A complex of the Li interstitial and Be replacing Ga (Li_i–Be_Ga) in alpha-GaN (charge state 0) was studied in r²SCAN (remark: such values missed their lab check), where its initial-state ΔBE(N 1s) vs. defect-free crystal (single atom at r = 1.6 Å from defect center) equals -0.30 eV, its initial-state contribution to the N 1s XPS binding-energy shift from the pristine crystal, averaged over 2 atoms 1.8 Å from the defect centre equals -0.24 eV, its initial-state ΔBE(N 1s) vs. defect-free crystal (single atom at r = 2.7 Å from defect center) equals -0.46 eV, its initial-state contribution to the N 1s XPS binding-energy shift from the pristine crystal, averaged over 2 atoms 2.9 Å from the defect centre equals 0.18 eV and its initial-state ΔBE(N 1s) vs. defect-free crystal (single atom at r = 3.1 Å from defect center) equals 0.12 eV.